r²SCAN on HSE06 geometries run on rutile TiO2, vanadium atom occupying a titanium lattice site, q = -1, S = 1, near-D2h (mmm) point group finished: net unpaired spin on all oxygen atoms combined = 0.06 electrons, net unpaired spin on all titanium atoms combined = 0.23 electrons, net unpaired spin on all vanadium atoms combined = 1.71 electrons
r²SCAN on HSE06 geometries run on monoclinic ZrO2 (space group P21/c), Si on Zr's site next to interstitial O, charge -1, spin 1/2, about C1 symmetry (remark: this charge is never the stable one) finished: net unpaired spin on all oxygen atoms combined = 1.00 electrons, net unpaired spin on all silicon atoms combined = 0.01 electrons, net unpaired spin on all zirconium atoms combined = -0.02 electrons
HSE06 run on cubic Y2O3, zinc atom occupying an yttrium lattice site, S = 1/2 center of charge 0 and roughly C1 symmetry, on the Y site coordinated by 6 O at 2.28 Å on average (remark: a lower, rearranged state exists) finished: net unpaired spin on all oxygen atoms combined = 1.03 electrons, net unpaired spin on all yttrium atoms combined = -0.03 electrons, net unpaired spin on all zinc atoms combined = 0.00 electrons
PBEsol on HSE06 geometries run on cassiterite (SnO2), yttrium atom occupying a tin lattice site, spin-1/2 center with charge 0, near-Cs symmetry finished: net unpaired spin on all oxygen atoms combined = 1.03 electrons, net unpaired spin on all tin atoms combined = -0.03 electrons, net unpaired spin on all yttrium atoms combined = -0.01 electrons
PBEsol on HSE06 geometries run on alpha-quartz SiO2 (space group P3221), S on O's site next to S on O's site, charge +1, spin 1/2, about C2 symmetry finished: net unpaired spin on all oxygen atoms combined = 0.13 electrons, net unpaired spin on all sulfur atoms combined = 0.83 electrons, net unpaired spin on all silicon atoms combined = 0.04 electrons